Simulation summary

- RhSi (rhodium monosilicide) in P2₁3, free-standing [111] nanowire (d = 0.75 nm), modeled as a periodic Rh₁₄Si₁₄ cell of 28 atoms: PBEsol on rescaled r2SCAN geometries (remark: partly reconstructed from the ideal cut) electronic DOS per atom at the Fermi energy (smearing applied, Fermi energy in the bandgap) 0.123 states/(eV atom)
- the bcc Mo(110) / 12.5 F atoms per nm² / bcc Mo(110) junction, listed from the bottom up, close-packed rows parallel: r2SCAN (remark: an idealized interface; a lower structure may exist) ⟨q_Bader⟩ of interlayer F -0.74 e, smallest distance between an fluorine atom and any molybdenum atom 2.06 Å
- gaseous Al(CH3CH2CH2CH2)(CH3)2, 10 Pa in 100 Pa N₂: ωB97M-V//PBE0-D3(BJ) (remark: not checked against measurements) log10 of the equilibrium monomer fraction at 100 °C, per formula unit 0.0, log10 of the equilibrium monomer fraction at 200 °C, per formula unit 0.0, log10 of the equilibrium monomer fraction at 300 °C, per formula unit 0.0, log10 of the equilibrium monomer fraction at 400 °C, per formula unit 0.0
- HCl adsorbed on bare W(110), coverage 0.88 per nm², intact: rev-vdW-DF2 (remark: the same calculation in r2SCAN+rVV10 missed its lab check; at best metastable, as a reacted form is lower in r2SCAN+rVV10) energy of adsorption, negative when adsorption is favorable -0.34 eV
- Zn6/H-Si(111), with one H on every top Si atom, lowest-energy 2D structure, lying flat: r2SCAN+rVV10 min. d(Zn–Zn), intracluster 2.54 Å, min. distance to a surface hydrogen atom 2.22 Å, net Bader charge of the cluster 0.22 e, cluster net spin magnetic moment from Hirshfeld analysis 0.0 Bohr magnetons, adhesion energy relative to the free cluster frozen in its supported geometry (positive = bound) 1.16 eV
- gaseous RhCl2Br, name: bromodichlororhodium: CCSD(T)//ωB97X-D3(BJ) (remark: not checked against measurements; a ground state's spin is unsure; not a one-electron transition, so may not be a spectrum's first strong band) vertical detachment energy (VDE) of the anion 4.66 eV
- a single Ir adatom at a close-packed step of Cu(100): transition-state theory on RPBE with r2SCAN+rVV10's prefactor (remark: the same calculation in r2SCAN+rVV10 missed its lab check on barriers; the adatom is metastable, as it's lower once it enters or rearranges the surface) hopping rate per path along the step edge, at its foot, at 25 °C 2000 s⁻¹, hopping rate per path along the step edge, at its foot, at 100 °C 140000 s⁻¹, hopping rate per path along the step edge, at its foot, at 250 °C 1.7e+07 s⁻¹, hopping rate per path along the step edge, at its foot, at 400 °C 2.5e+08 s⁻¹
- amorphous InGaZnO4 of low density (5.24 g/cm³), Ga atom (neighbours O at 1.78, 1.86, 1.88 and 1.93 Å; nearest metal Zn at 2.75 Å), defect-free, quenched sample 8: LAK ΔSCF on r2SCAN geometries (remark: not checked against measurements; a learned potential made the glass) Ga 2p XPS binding energy shift vs. the mean over Ga atoms in the defect-free film -0.11 eV